Computed values

Formula  Space group  Theory  Remark  Result  experiment
cubic Mn4Fe7Ge4  P-43m, #215  DFT-PBE  -  largest atomic moment 2.70 μB; magnetisation 0.00 T; size of the spin polarisation at Fermi level 0.0 %  -
orthorhombic PdPt3Se4  Cmmm, #65  r²SCAN+rVV10  -  shear modulus 21 GPa; Young's modulus 58 GPa  -
tetragonal Ti2FeRu5B2  P4/mbm, #127  DFT-r2SCAN  -  volume 12.3 Å³/atom  -
orthorhombic K2Cu2Te5  Cmcm, #63  r²SCAN+rVV10  -  net moment 0.00 μB/atom  -
tetragonal FeMoO4  I4/mmm, #139  r²SCAN+U  -  volume 12.1 Å³/atom  -
cubic Mn2In2O7  Fd-3m, #227  DFT-r2SCAN  -  energy of formation -1.95 eV/atom  -
hübnerite (MnWO4)  -  DFT-PBE  -  density 7.20 g/cm³; energy above competing phases -28 meV/atom; cohesive energy 6.10 eV/atom  density 7.2 g/cm³
orthorhombic CoTeO3  Pnma, #62  r²SCAN+U  -  density 6.41 g/cm³; energy above competing phases 40 meV/atom  -
Y4Ir3  I-43d  DFT-PBE  -  volume 22.7 Å³/atom  -
monoclinic KRe3O2N4  Cm, #8  r²SCAN+rVV10  -  bulk modulus 106 GPa  -
trigonal IrAsBr  P-3m1, #164  r²SCAN+D4  -  volume 21.8 Å³/atom  -
hexagonal CsTlV2F6  P-6m2, #187  r²SCAN+U  -  energy of formation -2.76 eV/atom  -
orthorhombic ZrTi2N  Imma, #74  DFT-r2SCAN  -  density 5.50 g/cm³; energy above competing phases 18 meV/atom; cohesive energy 6.04 eV/atom; states at Fermi level 0.61 per eV per atom  -
tetragonal Ra3Au2O4Br2  I4/mmm, #139  rev-vdW-DF2  -  net moment 0.00 μB/atom  -
cubic MgTiAu2  Fm-3m, #225  DFT-r2SCAN  -  density 11.30 g/cm³; energy above competing phases 42 meV/atom; cohesive energy 3.81 eV/atom; states at Fermi level 0.62 per eV per atom  -
tetragonal BaSrBr2F2  P4mm, #99  DFT-r2SCAN  -  energy above competing phases 14 meV/atom  -
orthorhombic Cs2V2HF5  Cmcm, #63  r²SCAN+U  -  largest atomic moment 2.04 μB; magnetisation 0.00 T; lead of parallel spins over the best other order -98 meV per magnetic atom  -
orthorhombic AuMo2S4Cl  Pmm2, #25  r²SCAN+rVV10  -  shear modulus 21 GPa; Young's modulus 54 GPa  -
triclinic KMn(SeO4)2  P-1, #2  DFT-r2SCAN  -  density 3.56 g/cm³; energy above competing phases 30 meV/atom; cohesive energy 3.88 eV/atom  -
rhombohedral CdCr2Te4  R-3m, #166  r²SCAN+rVV10  the magnetic order is undecided  largest atomic moment 3.32 μB; magnetisation 0.00 T; size of the spin polarisation at Fermi level 0.0 %; lead of parallel spins over the best other order -4 meV per magnetic atom  -
cubic TlNpO3  Pm-3m, #221  DFT-r2SCAN  -  net moment 0.00 μB/atom  -
tetragonal KTl4Te3  I4/mcm, #140  r²SCAN+rVV10  -  energy of formation -0.47 eV/atom  -
tetragonal CaGa2Al2  I4/mmm, #139  DFT-PBE  -  energy of formation -0.34 eV/atom  -
hexagonal Na2PtP  P63/mmc, #194  DFT-r2SCAN  -  density 6.02 g/cm³  -